First-principles data

Calculations on (cyclopentadienyl)trimethoxohafnium adsorbed on a full inhibitor layer of bis(dimethylamino)dimethylsilane (bound by SiMe2(NMe2)2 + H* → SiC4H12N* + C2H7N; 2.1 per nm²), less one molecule per cell, on non-crystalline SiO2 with 4.1 surface OH groups per square nanometer (1.45 nm² cell) with transition-state theory on rev-vdW-DF2//r²SCAN+rVV10 (remark: not checked against measurements; one patch of a glass that a learned potential made; the reference layer relaxed to a lower form; the slab has a lower form; with estimated vibrations) yield an Arrhenius activation energy Ea,des for desorption of the intact molecule, T = 250 °C of 0.67 eV, a log10 of the rate coefficient for molecular desorption in s⁻¹ at 150 °C of 10.3, a log10 of the rate coefficient for molecular desorption in s⁻¹ at 250 °C of 11.9 and a log10 of the rate coefficient for molecular desorption in s⁻¹ at 350 °C of 12.9.